Calculations on a surface O atom (bonded to Si, and to Si of the adsorbate; 0.4 Å below the adsorbate-free surface's top heavy atom) beside the adsorbed product of the step O-SiH(NMe2)2* + H2O → O-SiH(NMe2)(OH)* + HNMe2 (earlier: SiH(NMe2)3 binds at O-H and loses NMe2 as HNMe2) on a-SiO2 functionalized with OH at 4.1 groups/nm² (adsorbate coverage of 0.69 per nm²) with r²SCAN ΔSCF on r²SCAN+rVV10 geometries (remark: its lab check passed, but had no case like this; one small patch, and a learned potential made the glass; the surface is metastable, as it has a lower form; the product may have lower forms) yield an O 1s core-electron binding energy (CEBE) from the adsorbate-free substrate's vacuum level on a scale anchored to one measured line of 537.91 eV, an O 1s CLS relative to the substrate component of -0.29 eV, a ΔBE_initial(O 1s) vs. substrate peak of -0.35 eV and a ΔBE_final(O 1s) vs. substrate peak of 0.06 eV.

With ωB97X-D3(BJ), we obtain for gaseous S(O)H2⁺ (doublet, cation of: dihydridooxosulfur) a d(S–O) of 1.489 Å, a S–H interatomic distance (central atom to ligand) of 1.363 Å, a hydrogen–sulfur–hydrogen angle of 102 degrees and an angle H-S-O of 109 degrees.

Calculations on substitutional zinc on the gallium site in monoclinic Ga2O3 (tetrahedrally coordinated Ga site, q = -1, defect density 1e20 cm⁻³, at 300 K, within the relaxation time approximation, without free-carrier scattering) with r²SCAN + T-matrix and Boltzmann transport (remark: this method missed its lab check on dopants that give free carriers; the defect's scattering is probably a little low) yield an upper cutoff frequency for 50% of the cumulative phonon thermal conductivity of 2.2 THz and a phonon mean-free-path threshold below which 50% of heat conduction occurs of 83 nm.

Calculations on the etch step (*NH)(*O)SiF2 + HF(g) + H2O(g) → (*O)SiF3···*NH2 + H2O(g) (HF adding across the Si-N back bond, with H2O as the proton's relay; once the site has reacted with 1 HF) on amorphous Si2N2O with 1.7 × 10¹⁴ NH2/cm², 3.4 × 10¹⁴ OH/cm² and 3.4 × 10¹⁴ NH/cm² (reactant geometry at the Si center: r(Si-F) = 1.58, 1.60 Å, r(Si-O) = 1.62 Å, r(Si-N) = 1.68 Å, in-plane cell area 1.18 nm²) with RPBE//r²SCAN+rVV10 (remark: r2SCAN+rVV10 missed its lab check on barriers; a lower path may exist; its edge-sharing tetrahedra may be unusually reactive; one patch of a glass that a learned potential made; one site of one small amorphous model; other bonds change too; the surface is metastable, as it has a lower form) yield a reverse barrier from the adsorbed products of 1.40 eV.

Calculations on N occupying the oxygen site in amorphous 2:1:2 In-Ga-Zn oxide (O site, d(O–Ga) = 1.78, 1.91 Å and d(O–In) = 2.15 Å in the pristine structure, EF = E_CBM, chemical potentials from ½N2 and ½O2) with HSE06 (remark: a learned potential made the glass; not checked against measurements, and a related check on crystals missed; a single hole may be bound too weakly; one site in one model) yield a ΔEf (charge 0) of 4.88 eV.

Calculations on the elementary step cyclo[C(C(C)(CH3))CHCHC(CO)CHCH]* -> cyclo[C(C(C)(CH3))CHCHC(C)CHCH]* + O* on the Ru(10-11) surface with RPBE//rev-vdW-DF2 (remark: not checked against measurements) yield a surface reaction energy ΔE, each adsorbate in its own cell of -0.48 eV.

With r²SCAN+rVV10//rev-vdW-DF2, we obtain for the reaction Pt(CH3)3(Cp)* → Pt(CH3)2(Cp)* + CH3* on Si-terminated PtSi(011) (axes b < a < c) (remark: this method puts whole depositions too far uphill) a surface reaction energy ΔE, each adsorbate in its own cell of -3.38 eV.

With r²SCAN molecular dynamics, we obtain for one impact of a neutral 25 eV H atom on bare Cu(111) slab (incident along the normal, on a line that passes 0.71 Å from Cu at the top and 1.90 Å from Cu at the top, slab at 0 K) (remark: the total energy wasn't well conserved; one trajectory, not a mean; leaves out the loss to the electrons, which may be larger) a highest recoil energy among the slab's copper atoms of 0.41 eV.

Calculations on the reaction Ta-N + H2O → Ta-OH + H-N of one molecule with one Ta-N bond in amorphous phase of Ta3N5 (reaction at one typical 2.09 Å bond, where the attacked Ta has 5 N ligands and the departing N binds 4 Ta at 97°, 99° and 148° to that bond) with PBE0-D3(BJ) on r²SCAN+rVV10 geometries (remark: a learned potential made the glass) yield a calculated gamma-point energy gap of the simulation cell before exposure to the molecule of 3.05 eV and a calculated Γ-point band gap of the supercell in the pre-reaction complex of 3.02 eV.

Calculations on a Ga atom (bonded to 4 O; 2.43 Å from the defect) at interstitial H (charge -1; as a hydroxyl; nearest metals Ga at 2.4 Å, Zn at 2.6 Å, In at 2.8 Å, In at 2.9 Å and Ga at 3.2 Å) in amorphous InGaZnO_x (In/Ga/Zn molar ratio 1/4/1) with r2SCAN (remark: such values missed their lab check; a learned potential made the glass; metals trap two of the electrons, and in HSE06 such forms are almost never as stable as charge +1) yield a ⁷¹Ga C_Q of 11.1 MHz and a quadrupolar asymmetry parameter ηQ of 0.84.

Calculations on Cr(CO)6 on unpassivated NiSi(010) in Pnma notation (short axis = b) (0.89 intact molecules per nm²) with r²SCAN+rVV10 (remark: the thin slab distorts; the surface is metastable, as it has a lower form; at best metastable, as a reacted form is lower in r2SCAN+rVV10) yield a distortion energy of the surface on adsorption of 0.41 eV, an adsorbate preparation energy of 3.52 eV, an E_int between the deformed adsorbate and surface of -4.97 eV and a non-local van der Waals contribution to the adsorption energy of -0.67 eV.

With rev-vdW-DF2, we obtain for the band of the antisymmetric deformation of CH3 bonded to N (the higher in wavenumber of 2 such; 2 modes per cell) at the reacting site after the step SiMe3(NMe2) → SiMe3* + NMe2* on bare AlN(10-10) (0.9 nm² supercell) (remark: the product may have lower forms) an intensity-weighted ⟨ν̃_harm⟩ of 1447 cm-1.